Computed values

crystal; space group; system; method; remark; result
monoclinic zirconium(IV) oxide; No. 14; P_{i}, using elemental reference phases for the atomic chemical potentials; HSE06; "a lower state may be missing; not checked against measurements"; "formation energy with the Fermi level at midgap 2.03 eV; preferred defect charge q with the electron chemical potential at mid-gap 3 e; ΔEf(q = +3) with the Fermi energy at the VBM -5.87 eV; ΔEf(q = +1) with the Fermi energy at the VBM 0.59 eV; ΔEf(q = -1) with the Fermi energy at the VBM 8.89 eV; ΔEf(q = -3) with the Fermi energy at the VBM 17.66 eV"
tritantalum pentanitride; No. 63; Ni_{i}, using elemental reference phases for the atomic chemical potentials; r2SCAN with HSE06 band edges; "a lower state may be missing; not checked against measurements"; "formation energy with the Fermi level at midgap 0.38 eV; preferred defect charge q with the electron chemical potential at mid-gap 1 e"
4H-carborundum; -; W_{i}, using elemental reference phases for the atomic chemical potentials; r2SCAN with HSE06 band edges; "a lower state may be missing; not checked against measurements"; "formation energy with the Fermi level at midgap 9.75 eV; preferred defect charge q with the electron chemical potential at mid-gap 1 e"
rutile tin(IV) oxide; No. 136; F_{O}, using elemental reference phases for the atomic chemical potentials; rev-vdW-DF2 with HSE06 band edges; not checked against measurements; "formation energy with the Fermi level at midgap -1.69 eV; preferred defect charge q with the electron chemical potential at mid-gap 1 e"
rhombohedral yttrium oxide fluoride; -; Si_{F}, using elemental reference phases for the atomic chemical potentials; rev-vdW-DF2 with HSE06 band edges; "an unsure finite-size correction; not checked against measurements"; "formation energy with the Fermi level at midgap 8.76 eV; preferred defect charge q with the electron chemical potential at mid-gap 3 e"
tetragonal lead(II) titanate; -; Ni_{Pb}, using elemental reference phases for the atomic chemical potentials; HSE06; "a hybrid suits this metal reservoir poorly; not checked against measurements"; "formation energy with the Fermi level at midgap 0.20 eV; preferred defect charge q with the electron chemical potential at mid-gap 0.00 e; ΔEf(q = +1) with the Fermi energy at the VBM -0.23 eV; ΔEf(q = 0) with the Fermi energy at the VBM 0.20 eV; ΔEf(q = -1) with the Fermi energy at the VBM 2.51 eV; ΔEf(q = -2) with the Fermi energy at the VBM 5.53 eV"
In3AlAs4; No. 215; Cu_{i}, atomically ordered alloy, each species in equilibrium with its pure elemental phase; r2SCAN+rVV10 with HSE06 band edges; "a lower state may be missing; not checked against measurements"; "formation energy with the Fermi level at midgap 0.96 eV; preferred defect charge q with the electron chemical potential at mid-gap 1 e"
c-boron monoarsenide; -; Si_{i}, using elemental reference phases for the atomic chemical potentials; rev-vdW-DF2 with HSE06 band edges; "a lower state may be missing; not checked against measurements"; "formation energy with the Fermi level at midgap 7.55 eV; preferred defect charge q with the electron chemical potential at mid-gap 2 e"
zinc-blende boron monophosphide; No. 216; Y_{B}, using elemental reference phases for the atomic chemical potentials; rev-vdW-DF2 with HSE06 band edges; "not converged with the cell's size; not checked against measurements"; "formation energy with the Fermi level at midgap 4.89 eV; preferred defect charge q with the electron chemical potential at mid-gap 0.00 e"
monoclinic gallium sesquioxide; -; vanadium atom occupying a gallium lattice site, Wyckoff position 4i, 6-fold coordinated by O at 2.00 Å on average, Δμi = 0 for all elements (elemental references); r2SCAN with HSE06 band edges; not checked against measurements; "formation energy with the Fermi level at midgap -1.98 eV; preferred defect charge q with the electron chemical potential at mid-gap 1 e"
zinc-blende GaSb; F-43m; S on Sb's site, with the pure elements as reservoirs; HSE06; "an unsure finite-size correction; not checked against measurements"; "formation energy with the Fermi level at midgap 0.09 eV; preferred defect charge q with the electron chemical potential at mid-gap 1 e; ΔEf(q = +1) with the Fermi energy at the VBM -0.34 eV"
InAl7N8; No. 8; Mg_{In}, atomically ordered alloy, each species in equilibrium with its pure elemental phase; rev-vdW-DF2 with HSE06 band edges; not checked against measurements; "formation energy with the Fermi level at midgap -1.64 eV; preferred defect charge q with the electron chemical potential at mid-gap -1 e"
zinc-blende GeSi; No. 216; O_{Ge}, using elemental reference phases for the atomic chemical potentials; rev-vdW-DF2 with HSE06 band edges; not checked against measurements; "formation energy with the Fermi level at midgap -1.07 eV; preferred defect charge q with the electron chemical potential at mid-gap -1 e"
hafnium zirconate; No. 2; N_{i}, ordered alloy, under the most favorable growth conditions for the defect, Δμ_N = -1.03 eV relative to the elemental phase; r2SCAN with HSE06 band edges; "a lower state may be missing; not checked against measurements"; formation energy with the Fermi level at midgap 5.35 eV
cubic Y2O3; Ia-3; Er on Y's site, on the 24d site with 6 O neighbours at a mean 2.28 Å, with the pure elements as reservoirs; r2SCAN with HSE06 band edges; "the guest's 4f shell is frozen; not checked against measurements"; "formation energy with the Fermi level at midgap 0.11 eV; preferred defect charge q with the electron chemical potential at mid-gap 0.00 e"
zinc-blende GaAs; F-43m; interstitial P, with the pure elements as reservoirs; HSE06; "a lower state may be missing; not checked against measurements"; "formation energy with the Fermi level at midgap 3.41 eV; preferred defect charge q with the electron chemical potential at mid-gap 1 e; ΔEf(q = +1) with the Fermi energy at the VBM 2.73 eV; ΔEf(q = 0) with the Fermi energy at the VBM 3.67 eV; ΔEf(q = -1) with the Fermi energy at the VBM 4.66 eV"
cubic cadmium monosulfide; No. 216; Hf_{Cd}, using elemental reference phases for the atomic chemical potentials; rev-vdW-DF2 with HSE06 band edges; not checked against measurements; "formation energy with the Fermi level at midgap -2.02 eV; preferred defect charge q with the electron chemical potential at mid-gap 2 e"
wurtzite indium mononitride; -; H_{N}, using elemental reference phases for the atomic chemical potentials; r2SCAN with HSE06 band edges; "an unsure finite-size correction; not checked against measurements"; "formation energy with the Fermi level at midgap -0.10 eV; preferred defect charge q with the electron chemical potential at mid-gap 2 e"
bixbyite diindium trioxide; -; Na_{In}, substitutional on Wyckoff site 24d with 6 oxygen atoms around it at a mean 2.19 Å, each species in equilibrium with its pure element; rev-vdW-DF2 with HSE06 band edges; not checked against measurements; "formation energy with the Fermi level at midgap 3.78 eV; preferred defect charge q with the electron chemical potential at mid-gap 0.00 e"
zinc-blende indium monophosphide; -; N_{i}, using elemental reference phases for the atomic chemical potentials; r2SCAN+rVV10 with HSE06 band edges; "a lower state may be missing; not checked against measurements"; "formation energy with the Fermi level at midgap 2.46 eV; preferred defect charge q with the electron chemical potential at mid-gap 0.00 e"
ferroelectric lithium metatantalate; -; Zn_{Li}, using elemental reference phases for the atomic chemical potentials; rev-vdW-DF2 with HSE06 band edges; not checked against measurements; "formation energy with the Fermi level at midgap 1.36 eV; preferred defect charge q with the electron chemical potential at mid-gap 1 e"
alpha-tin(II) oxide; No. 129; Fe_{Sn}, using elemental reference phases for the atomic chemical potentials; HSE06; "an unsure finite-size correction; a hybrid suits this metal reservoir poorly; not checked against measurements"; "formation energy with the Fermi level at midgap -0.34 eV; preferred defect charge q with the electron chemical potential at mid-gap 0.00 e; ΔEf(q = 0) with the Fermi energy at the VBM -0.34 eV"
GaAl7N8; No. 8; Co_{Al}, ordered alloy, Wyckoff position 2a, coordinated by 4 N at an average distance of 1.90 Å, chemical potentials referenced to the elemental phases; r2SCAN with HSE06 band edges; not checked against measurements; "formation energy with the Fermi level at midgap 4.46 eV; preferred defect charge q with the electron chemical potential at mid-gap -1 e"
GeSi3; No. 115; In_{Ge}, atomically ordered alloy, each species in equilibrium with its pure elemental phase; r2SCAN with HSE06 band edges; not checked against measurements; "formation energy with the Fermi level at midgap 1.27 eV; preferred defect charge q with the electron chemical potential at mid-gap -1 e"